DFT results

We ran LDA on the monoclinic MgSn2 (110) surface (C2/m) (film 9.2 angstroms in thickness) and found that its electron work function is 4.01 eV.

When a neutral Se vacancy (site 2 of 2) in Cu5AsSe6 (C2/m) (36-atom cell) is calculated with r²SCAN, the mean outward relaxation of the nearest neighbours around the defect is 0.042 angstrom and the maximum displacement of a host atom from its unrelaxed position is 0.592 angstrom.

When a neutral Ga antisite on the Al site (site 3 of 7) in rhombohedral GaAl7As4Sb4 (R3m) (48-atom cell, μi = μi(pure element)) is calculated with r²SCAN, the defect formation enthalpy ΔHf is 0.14 eV.

We ran HSE06 on orthorhombic Pb4SeTe2S (Cmmm) and found that its theoretical band gap is 0.52 eV.

We ran HSEsol on Bi replacing Mo in triclinic W2TiMoTe8 (P1) (1 of 4 replaced) and found that its density of states within about 0.4 eV of the Fermi energy is 0.311 states/eV per atom.

When P substituting for O (3-fold site) in CoSO4 (Pnma) (1 in 32) is calculated with r²SCAN (remark: not the ground state), the ΔE_sub is 4.97 eV.

When a two-dimensional crystal of monoclinic PtSn2Nb2S10 (Cm) (1 ML) is calculated with r2SCAN+D3(BJ), the cleavage energy is 0.33 J m-2.

We ran HSE06+D3(BJ) on a neutral I self-interstitial in monoclinic iodine (I) (P2/c) (supercell of 32 atoms) (remark: doubtful) and found that its M_tot per cell is 1 μ_B.